DFT results

In₅CuSc (#123) / DFT (r2SCAN) / cell volume per atom 22.1 Å^3/atom
Ni₄Sr₃Ge₄ (#217) / DFT (r2SCAN) / cell volume per atom 19.1 Å^3/atom
Rb₃NaB₂O₆ (#164) / DFT (r2SCAN) / cell volume per atom 17.3 Å^3/atom
InK₃O₃ (#2) / DFT (r2SCAN) / cell volume per atom 20.3 Å^3/atom
Cu₃Pt₁₂Co (#123) / DFT (r2SCAN) / cell volume per atom 14.4 Å^3/atom
Ga₂Cu₄Ba₃ (#12) / DFT (r2SCAN) / cell volume per atom 25.4 Å^3/atom
NaLiPo (Pnma) / r2SCAN+rVV10 / cell volume per atom 26.1 Å^3/atom
PdFeLi₄O₆ (#5) / r2SCAN+U / cell volume per atom 8.8 Å^3/atom
Nb2Ga3 (Fdd2) / DFT (r2SCAN) / cell volume per atom 15.9 Å^3/atom
CdPdLi₄ (#63) / DFT (r2SCAN) / cell volume per atom 15.8 Å^3/atom
MnLa₂LiSe₅ (#36) / DFT (r2SCAN) / cell volume per atom 23.8 Å^3/atom
IrCuSiS₄ (#74) / DFT (r2SCAN) / cell volume per atom 16.6 Å^3/atom
CuIrSc₂ (#123) / DFT (r2SCAN) / cell volume per atom 16.8 Å^3/atom
ZnPtBa (#62) / DFT (r2SCAN) / cell volume per atom 25.5 Å^3/atom
FrSb₂S₄ (#2) / r2SCAN+rVV10 / cell volume per atom 28.9 Å^3/atom
FeCu₅O₈ (#216) / r2SCAN+U / cell volume per atom 10.1 Å^3/atom